Computed values

Task: estimate the r²SCAN+rVV10 result for AlPO<sub>4</sub>(10−12) with a Mo(110) overlayer (remark: this method failed a lab check: a work of adhesion's change between two substrates).
Answer: interface separation energy 1.26 J m-2, work of adhesion (lesser of the work of separation and twice the metal surface energy) 1.26 J m-2 and Young's contact angle 129 deg

Q: What does r²SCAN+rVV10 give for R3c BiFeO3(11-20) on P-3m1 BaMg2Sb2(10-11)?
A: The work of separation per unit area is 0.98 J m-2 and the interfacial dipole shift is -0.19 eV.

Q: What does r²SCAN+rVV10 give for KMgH<sub>3</sub>(100) [Pm-3m] covered by Na<sub>2</sub>Se(111) [Fm-3m]?
A: The work of separation per unit area is 0.56 J m-2 and the interfacial dipole shift is -0.75 eV.

Task: estimate the r²SCAN+rVV10 result for GeS(100) [Pnma] covered by NbAs(001) [I4<sub>1</sub>md] (remark: this method failed a lab check: work of separation).
Answer: work of separation per unit area 0.75 J m-2